In experiments on ZnGeAs2 (I-42d), the pressure slope of the gap is 97 meV/GPa (direct gap). According to r2SCAN, chalcopyrite zinc germanium arsenide has a gap slope with pressure of 92.6 meV/GPa, a calculated gap slope with log volume of -6.47 eV, a calculated least direct gap slope with log volume of -6.47 eV and a hydrostatic bulk modulus of 69.9 GPa. At the r2SCAN+U level, tetragonal barium manganese fluoride (I4/mcm, no. 140) shows a distance to the next valence band of its spin of 1.52 eV. At the r2SCAN level, monoclinic Sr<sub>4</sub>Mg<sub>3</sub>Ga<sub>2</sub> (C2/m, no. 12) shows a wavelength (dip in reflectance) of 440 nm and a reflectance (dip in reflectance) of 49 %. At the r2SCAN level, orthorhombic Hf<sub>3</sub>NiPt<sub>2</sub>GaAl<sub>2</sub> (Amm2, no. 38) shows a unscreened plasma energy of free electrons of 3.35 eV, a least unscreened plasma energy over polarisations of 0.86 eV, a lowest plasmon of 16.79 eV, a sunlight absorbed by an opaque piece of 44 %, a daylight through a 10 nm film of 19 % and a width of hyperbolic range of 0.49 eV. At the r2SCAN+rVV10 level, monoclinic Ca<sub>6</sub>Se<sub>5</sub> (C2/m, no. 12) shows a hole mass (at 2° from [101]) of 1.5 m_e, a hole mass (at 2° from [10−1]) of 7.9 m_e and a hole mass (along b) of 8.8 m_e. At the r2SCAN+rVV10 level, tetragonal BaSc<sub>2</sub>Bi<sub>2</sub> (I4/mmm, no. 139) shows a colour CIELAB (L*) of 67, a colour CIELAB (a*) of 3, a colour CIELAB (b*) of 4 and a colour CIELAB (C*) of 5. At the r2SCAN level, ZrTi2AgC (P4/mmm) shows a plasma frequency of 3.11 eV, a rms Fermi velocity of 3.36 ×10⁵ m/s, a resistivity times mean free path of 18.0 ×10⁻¹⁶ Ω m², a lowest plasma frequency of 3.03 eV, a highest plasma frequency of 3.26 eV and a resistivity times mean free path along best axis of 17.5 ×10⁻¹⁶ Ω m². At the r2SCAN level, Sr2Ag2NpS5 (C2/m) shows a distance to the next valence band of its spin of 0.10 eV. At the r2SCAN+rVV10 level, triclinic C<sub>22</sub>H<sub>10</sub>O<sub>4</sub> (P-1, no. 2) shows an electron density of states mass of 2.1 m_e, an effective density of conduction states at 300 K of 7.4e+19 per cm³, a distance to the next conduction band of 0.76 eV, a hole mass of 11 m_e, a hole density of states mass of 8.8 m_e and an effective density of valence states at 300 K of 6.6e+20 per cm³. At the r2SCAN+rVV10 level, the strontium indium uranium chloride SrIn2UCl8 (Pmmm, #47) shows a formation energy of -1.94 eV/atom. At the HSE06 level, Mn4(C2O4)(PO4)2·2H2O (P21/c) shows a calculated least direct gap of 3.72 eV. According to r2SCAN, tetragonal BaPd<sub>2</sub>O<sub>4</sub> (I4<sub>1</sub>/a, no. 88) has a mean Bader charge (Ba) of 1.63 e, a mean Bader charge (Pd) of 1.12 e and a mean Bader charge (O) of -0.97 e. According to r2SCAN+U, LiFeF3 (P21/m) has an electron mass (at 7° from a) of 0.85 m_e, an electron mass (along b) of 0.92 m_e and an electron mass (at 7° from the normal to the ab plane) of 1.1 m_e. According to r2SCAN, trigonal PdPt<sub>2</sub>Ga<sub>6</sub> (P-3m1, no. 164) has a wavelength (dip in reflectance) of 430 nm and a reflectance (dip in reflectance) of 36 %. At the HSE06 level, rhombohedral Cs<sub>2</sub>K<sub>2</sub>CdSb<sub>2</sub> (R-3m, no. 166) shows a calculated band gap of 1.31 eV. According to r2SCAN, rhombohedral Hf<sub>2</sub>MnCo<sub>3</sub> (R-3m, no. 166) (remark: metallic, and in good metals electrons carry most of the heat) has a bulk over shear modulus of 2.07, a longitudinal sound speed of 4.79 km/s, a transverse sound speed of 2.60 km/s, a mean sound speed of 2.90 km/s, a Debye temperature of 358 K and a minimum lattice thermal conductivity of 0.95 W/(m K). According to r2SCAN, tetragonal WPtAu (P4/nmm, no. 129) has a plasma frequency of 5.71 eV, a rms Fermi velocity of 7.09 ×10⁵ m/s, a resistivity times mean free path of 11.8 ×10⁻¹⁶ Ω m², a lowest plasma frequency of 3.96 eV, a highest plasma frequency of 6.41 eV and a resistivity times mean free path along best axis of 9.27 ×10⁻¹⁶ Ω m². At the r2SCAN+rVV10 level, monoclinic TlGaBr<sub>4</sub> (P2<sub>1</sub>/c, no. 14) shows an electrons per atom (filled shells, Tl 6s) of 2.0, a band centre from the valence band top (filled shells, Tl 6s) of -3.06 eV, an electrons per atom (filled shells, Tl 6p) of 0.7, an electrons per atom (filled shells, Ga 4s) of 0.9, a band centre from the valence band top (filled shells, Ga 4s) of -7.04 eV and an electrons per atom (filled shells, Ga 4p) of 1.6. At the r2SCAN level, cubic Sc<sub>2</sub>NiCu (Fm-3m, no. 225) shows a mean Bader basin volume (Sc) of 11.2 Å³, a mean Bader basin volume (Ni) of 21.9 Å³ and a mean Bader basin volume (Cu) of 20.7 Å³. At the r2SCAN+rVV10 level, TlGdI4 (P-1) shows a formation energy of -1.28 eV/atom. At the r2SCAN level, triclinic Y<sub>3</sub>Ni<sub>2</sub>Rh<sub>4</sub> (P-1, no. 2) shows a volume of 16.7 Å³/atom. According to r2SCAN+rVV10, AsTe5 (Cmmm) has a states at the Fermi level of 0.49 per eV per atom. According to r2SCAN+rVV10, monoclinic BaOsO<sub>4</sub>Br (C2/m, no. 12) has a volume of 22.3 Å³/atom. At the r2SCAN level, monoclinic Y<sub>2</sub>Al<sub>3</sub>Si<sub>2</sub> (C2/m, no. 12) shows a bulk modulus of 92 GPa.